First-principles data

According to transition-state theory on optB88-vdW//r2SCAN+rVV10, the reaction Hf(NMe2)4 → Hf(NMe2)3* + NMe2* (Hf(NMe2)4 = tetrakis(dimethylamido)hafnium) at a full inhibitor layer of pivalic acid (bound by tBuCOOH → C5H9O2* + ½ H2; 3.8 per nm²), less one molecule per cell, on clean Ru(0001) surface (1.57 nm² periodic slab, gas held at 10 Pa) (remark: not checked against measurements; from a constrained structure, not a true saddle; the final products' energy is unknown; the inhibitors move aside, over an unknown barrier; with estimated vibrations) has a log10 of the net rate per site in s⁻¹ at 150 °C, ignoring competing reactions of -39.2, a log10 of the net rate per site in s⁻¹ at 250 °C, ignoring competing reactions of -33.0 and a log10 of the net rate per site in s⁻¹ at 350 °C, ignoring competing reactions of -28.7.
According to transition-state theory on ωB97M-V//r2SCAN+rVV10, the reaction Ru(EtCp)* + H2 → RuH* + EtCpH on hydroxylated monoclinic ZrO2(-111), with 4.5 bridging OH per nm², carrying the product of O-H* + Ru(EtCp)2 → O-Ru(EtCp)* + EtCpH (1.33 nm² periodic slab, gas held at 10 Pa) (remark: not checked against measurements; a lower path may exist; the precursor's own reaction is doubtful; the product can fall back, so it assumes a further step that takes 1 s) has a log10 of the net rate per site in s⁻¹ at 150 °C, ignoring competing reactions of -14.1, a log10 of the net rate per site in s⁻¹ at 250 °C, ignoring competing reactions of -12.9, a log10 of the net rate per site in s⁻¹ at 350 °C, ignoring competing reactions of -12.6 and a log10 of the net rate per site in s⁻¹ at 450 °C, ignoring competing reactions of -11.4.
At the transition-state theory on r2SCAN+rVV10 level, the reaction HfCp(NMe2)3 → Hf(C5H5)(NMe2)2* + NMe2* (HfCp(NMe2)3 = (cyclopentadienyl)tris(dimethylamido)hafnium) on amorphous Ta2O5 with 4.7 OH per nm² (1.27 nm² cell, gas at 10 Pa) (remark: this method missed its lab check on sticking probabilities; one patch of a glass that a learned potential made; the product can fall back, so it assumes a further step that takes 1 s; the slab has a lower form; with estimated vibrations) shows a log10 of the net rate per site in s⁻¹ at 150 °C, ignoring competing reactions of -0.4, a log10 of the net rate per site in s⁻¹ at 250 °C, ignoring competing reactions of -0.5, a log10 of the net rate per site in s⁻¹ at 350 °C, ignoring competing reactions of -3.0 and a log10 of the net rate per site in s⁻¹ at 450 °C, ignoring competing reactions of -5.1.
At the transition-state theory on optB88-vdW//r2SCAN+rVV10 level, the reaction [C2H3O2]* + WCl5 → Cl* + [C2H3O2]WCl4 at a full inhibitor layer of acetic acid (bound by AcOH + OH* → C2H3O2* + H2O; 3.4 per nm²), less one molecule per cell, on a-SiO2 (4.1 OH/nm²) (1.45 nm² periodic slab, gas held at 10 Pa) (remark: not checked against measurements; an unconfirmed saddle; one patch of a glass that a learned potential made; the slab has a lower form; with estimated vibrations) shows a log10 of the net rate per site in s⁻¹ at 250 °C, ignoring competing reactions of -4.3, a log10 of the net rate per site in s⁻¹ at 400 °C, ignoring competing reactions of -3.5 and a log10 of the net rate per site in s⁻¹ at 550 °C, ignoring competing reactions of -3.0.
According to transition-state theory on rev-vdW-DF2//r2SCAN+rVV10, the reaction O-H* + HfCl4 → O-HfCl3* + HCl at a full inhibitor layer of pyridine (bound by pyridine + H* → C5H6N*; 1.4 per nm²), less one molecule per cell, on amorphous TiO2 with 4.1 OH per nm² (1.46 nm² cell, gas at 10 Pa) (remark: not checked against measurements; one patch of a glass that a learned potential made; with estimated vibrations) has a log10 of the net rate per site in s⁻¹ at 150 °C, ignoring competing reactions of -2.2, a log10 of the net rate per site in s⁻¹ at 250 °C, ignoring competing reactions of 0.7 and a log10 of the net rate per site in s⁻¹ at 350 °C, ignoring competing reactions of 2.7.
At the transition-state theory on r2SCAN+rVV10 level, the reaction AcOH → C2H3O2* + H* (by C-H scission; AcOH = acetic acid) on clean Co(0001) surface (0.84 nm² periodic slab, gas held at 10 Pa) (remark: this method missed its lab check on sticking probabilities; assumes that the H is carried off; with estimated vibrations) shows a log10 of the net rate per site in s⁻¹ at 150 °C, ignoring competing reactions of 1.6, a log10 of the net rate per site in s⁻¹ at 250 °C, ignoring competing reactions of 1.4, a log10 of the net rate per site in s⁻¹ at 350 °C, ignoring competing reactions of 1.2 and a log10 of the net rate per site in s⁻¹ at 450 °C, ignoring competing reactions of 1.1.
At the transition-state theory on rev-vdW-DF2//r2SCAN+rVV10 level, the reaction Ru(tmm)(CO)3 → Ru(tmm)(CO)2* + CO* (Ru(tmm)(CO)3 = tricarbonyl(trimethylenemethane)ruthenium) at a full inhibitor layer of butanethiol (bound by BuSH → C4H9S* + ½ H2; 5.4 per nm²), less one molecule per cell, on clean Pt(111) surface (1.67 nm² periodic slab, gas held at 10 Pa) (remark: not checked against measurements; a higher saddle may lie on the way; from a constrained structure, not a true saddle; the product can fall back, so it assumes a further step that takes 1 s; with estimated vibrations) shows a log10 of the net rate per site in s⁻¹ at 150 °C, ignoring competing reactions of -14.4, a log10 of the net rate per site in s⁻¹ at 250 °C, ignoring competing reactions of -14.3 and a log10 of the net rate per site in s⁻¹ at 350 °C, ignoring competing reactions of -14.1.
According to transition-state theory on r2SCAN+rVV10, the reaction BuSH → SBu* + H* (by S-H scission, opening one of the surface's Si-N bonds; BuSH = butanethiol) on amorphous Si3N4 surface with 4.3 NH2 nm⁻² and 4.3 NH nm⁻² (1.16 nm² periodic slab, gas held at 10 Pa) (remark: this method missed its lab check on sticking probabilities; its edge-sharing tetrahedra may be unusually reactive; one patch of a glass that a learned potential made; the product can fall back, so it assumes a further step that takes 1 s; the slab has a lower form; with estimated vibrations) has a log10 of the net rate per site in s⁻¹ at 150 °C, ignoring competing reactions of -6.9, a log10 of the net rate per site in s⁻¹ at 250 °C, ignoring competing reactions of -8.3, a log10 of the net rate per site in s⁻¹ at 350 °C, ignoring competing reactions of -9.3 and a log10 of the net rate per site in s⁻¹ at 450 °C, ignoring competing reactions of -9.9.
According to transition-state theory on r2SCAN+rVV10, the reaction [C6H6N]* + MoO2Cl2 → Cl* + [C6H6N]MoO2Cl at a full inhibitor layer of aniline (bound by aniline + OH* → C6H6N* + H2O; 4.3 per nm²), less one molecule per cell, on a-InGaZnO4 (6.9 OH/nm²) (1.16 nm² periodic slab, gas held at 10 Pa) (remark: not checked against measurements; an unconfirmed saddle; in the adsorbed product the ligand only bridges to the surface; one patch of a glass that a learned potential made; the slab has a lower form; with estimated vibrations) has a log10 of the net rate per site in s⁻¹ at 250 °C, ignoring competing reactions of -2.5, a log10 of the net rate per site in s⁻¹ at 400 °C, ignoring competing reactions of -0.8 and a log10 of the net rate per site in s⁻¹ at 550 °C, ignoring competing reactions of 0.2.
According to transition-state theory on HSE06-D3(BJ)//r2SCAN+rVV10, the reaction MoOF4 → MoOF4* (in which the surface's Si-H bond parts) on dimerized Si(100)-(2×1) surface saturated with one H atom per dimer atom (1.18 nm² periodic slab, gas held at 10 Pa) (remark: r2SCAN+rVV10 missed its lab check on sticking probabilities; a higher saddle may lie on the way; a spin crossing wasn't calculated; an electron probably moves on adsorption; its electronic state is in doubt; other bonds change too; the path was followed in a higher electronic state; with estimated vibrations) has a log10 of the net rate per site in s⁻¹ at 150 °C, ignoring competing reactions of -8.8, a log10 of the net rate per site in s⁻¹ at 250 °C, ignoring competing reactions of -7.0, a log10 of the net rate per site in s⁻¹ at 350 °C, ignoring competing reactions of -5.7 and a log10 of the net rate per site in s⁻¹ at 450 °C, ignoring competing reactions of -4.8.
According to transition-state theory on r2SCAN+rVV10, the reaction butanal → C4H7O* + H* (by C-H scission) on clean W(110) surface (1.13 nm² periodic slab, gas held at 10 Pa) (remark: this method missed its lab check on sticking probabilities; assumes that the H is carried off) has a log10 of the net rate per site in s⁻¹ at 150 °C, ignoring competing reactions of 4.5, a log10 of the net rate per site in s⁻¹ at 250 °C, ignoring competing reactions of 4.4, a log10 of the net rate per site in s⁻¹ at 350 °C, ignoring competing reactions of 4.4 and a log10 of the net rate per site in s⁻¹ at 450 °C, ignoring competing reactions of 4.4.
According to transition-state theory on rev-vdW-DF2//r2SCAN+rVV10, the reaction Hacac → C5H7O2* + H* (by C-H scission; Hacac = acetylacetone (enol)) on bare Cu(111) (0.88 nm² cell, gas at 10 Pa) (remark: this method missed its lab check on sticking probabilities; assumes that the H is carried off) has a log10 of the net rate per site in s⁻¹ at 150 °C, ignoring competing reactions of -6.3, a log10 of the net rate per site in s⁻¹ at 250 °C, ignoring competing reactions of -5.4, a log10 of the net rate per site in s⁻¹ at 350 °C, ignoring competing reactions of -4.7 and a log10 of the net rate per site in s⁻¹ at 450 °C, ignoring competing reactions of -4.1.
At the transition-state theory on optB88-vdW//r2SCAN+rVV10 level, the reaction Ru(chd)(CO)3 → Ru(chd)(CO)2* + CO (Ru(chd)(CO)3 = tricarbonyl(1,3-cyclohexadiene)ruthenium) on a-Al2O3 (7.2 OH/nm²) (1.11 nm² periodic slab, gas held at 10 Pa) (remark: r2SCAN+rVV10 missed its lab check on sticking probabilities; one patch of a glass that a learned potential made; other bonds change too; the slab has a lower form) shows a log10 of the net rate per site in s⁻¹ at 150 °C, ignoring competing reactions of -6.2, a log10 of the net rate per site in s⁻¹ at 250 °C, ignoring competing reactions of -5.2, a log10 of the net rate per site in s⁻¹ at 350 °C, ignoring competing reactions of -4.5 and a log10 of the net rate per site in s⁻¹ at 450 °C, ignoring competing reactions of -4.0.
According to transition-state theory on HSE06-D3(BJ)//r2SCAN+rVV10, the reaction O-H* + Ru(tmm)(CO)3 → O-Ru(CO)3(tmm·H)* (Ru(tmm)(CO)3 = tricarbonyl(trimethylenemethane)ruthenium) at a full inhibitor layer of bis(dimethylamino)dimethylsilane (bound by SiMe2(NMe2)2 + H* → SiC4H12N* + C2H7N; 1.7 per nm²), less one molecule per cell, on a-HfO2 (6.7 OH/nm²) (1.19 nm² periodic slab, gas held at 10 Pa) (remark: not checked against measurements; one patch of a glass that a learned potential made; the product can fall back, so it assumes a further step that takes 1 s; with estimated vibrations) has a log10 of the net rate per site in s⁻¹ at 150 °C, ignoring competing reactions of -9.8, a log10 of the net rate per site in s⁻¹ at 250 °C, ignoring competing reactions of -10.6 and a log10 of the net rate per site in s⁻¹ at 350 °C, ignoring competing reactions of -11.2.
At the transition-state theory on rev-vdW-DF2//r2SCAN+rVV10 level, the reaction AlMe2(OiPr) → AlMe(OiPr)* + Me* (AlMe2(OiPr) = isopropoxodimethylaluminium) on bare TiN(100) surface (1.16 nm² periodic slab, gas held at 10 Pa) (remark: this method missed its lab check on sticking probabilities; the product can fall back, so it assumes a further step that takes 1 s; with estimated vibrations) shows a log10 of the net rate per site in s⁻¹ at 150 °C, ignoring competing reactions of -16.4, a log10 of the net rate per site in s⁻¹ at 250 °C, ignoring competing reactions of -13.4, a log10 of the net rate per site in s⁻¹ at 350 °C, ignoring competing reactions of -11.3 and a log10 of the net rate per site in s⁻¹ at 450 °C, ignoring competing reactions of -10.0.
According to transition-state theory on optB88-vdW//r2SCAN+rVV10, the reaction MoOCl4 → MoOCl3* + Cl* on clean Mo(110) surface (1.12 nm² periodic slab, gas held at 10 Pa) (remark: r2SCAN+rVV10 missed its lab check on sticking probabilities; a lower, reacted state exists; an upper limit; no saddle was found) has a log10 of the net rate per site in s⁻¹ at 150 °C, ignoring competing reactions of 4.2, a log10 of the net rate per site in s⁻¹ at 250 °C, ignoring competing reactions of 4.2, a log10 of the net rate per site in s⁻¹ at 350 °C, ignoring competing reactions of 4.1 and a log10 of the net rate per site in s⁻¹ at 450 °C, ignoring competing reactions of 4.1.